Simulation summary

| crystal | case | theory | remark | binding energy of occupied level 2, counted from the highest, with levels of like energy grouped [eV] | binding energy of occupied level 3, counted from the highest, with levels of like energy grouped [eV] | binding energy of occupied level 4, counted from the highest, with levels of like energy grouped [eV] | binding energy of occupied level 5, counted from the highest, with levels of like energy grouped [eV] | binding energy of occupied level 6, counted from the highest, with levels of like energy grouped [eV] | binding energy of occupied level 7, counted from the highest, with levels of like energy grouped [eV] |
|---|---|---|---|---|---|---|---|---|---|
| gaseous GaCl2(OiPr) | name: dichloro(isopropoxo)gallium | G0W0@ωB97X-D3(BJ)//ωB97X-D3(BJ) | not checked against measurements | 11.2 | 12.0 | 12.3 | 12.6 | 13.1 | 13.1 |